Computed values

We ran DFT (r2SCAN) on a C dangling bond (backed by three Si) near the interface of SiO2 on the polar faces of 4H-SiC (0.8 Å into the 4H-SiC from interface 2, the C face, (000-1), of 4H-SiC against SiO2, total charge -1, reaction: C-H → bare C + H in a nearby bond) (remark: one path at one site in one model; the bonds that change differ from those named; only H's modes are counted; the same calculation in HSE06 missed its lab check) and found that its zero-point energy contribution to the forward reaction barrier for hydrogen (¹H) is -0.141 eV, its ZPE correction to the forward barrier (D) is -0.100 eV, its change in reverse barrier height due to zero-point energy, H case is -0.157 eV, its ZPE correction to the reverse activation energy (D) is -0.111 eV, its zero-point energy contribution to ΔE of reaction, with hydrogen is 0.015 eV and its ZPE(final state) − ZPE(initial state), D isotope is 0.011 eV.
When tetragonal P42/nmc ZrO2 with Y substituting 12.5% of the cation sites and charge-compensating vacancies on 3.12% of the O sites (0% biaxial strain relative to the polar phase's (111) plane, lowest-energy orientation for this phase, one Zr28Y4O62 SQS cell) is calculated with DFT (PBEsol) (remark: the same calculation in r2SCAN+rVV10 missed its lab check; a more distorted form of the stress-free polar phase is lower), the relative energy (polar Pca2_1 film = 0) is -43.3 meV per formula unit.